Simulation summary

Formula & Space group & Case & Theory & Result \\
\hline
orthorhombic YInSiO$_4$ & Pnma & - & HSE06 & computed smallest direct gap 2.21 eV; computed E$_{gap}$ with SO coupling 2.19 eV \\
trigonal Ge$_2$As$_2$TeSe$_4$ & P$\bar{3}$m1 & - & HSE06+D3 & net magnetization 0.0 μB/atom \\
hexagonal Nb$_3$Re$_2$N$_4$ & P6$_3$/mmc & spin-orbit: if heavy & Ziman's formula (on r2SCAN's electron-phonon coupling, with PBEsol's spin-orbit correction) & r2SCAN phonon-limited temperature coefficient of resistivity α at 300 K with any correction for spin-orbit coupling 0.411 % per K \\
LiZr3TaN6 & C2 & gap: own, wavelength: 248, period: 100, width: 30, height: 150 & Meep, on r2SCAN & wire-grid polarisation extinction ratio for 248 nm light 37.4 dB; TM transmittance of the wire-grid polarizer at 248 nm 44 % \\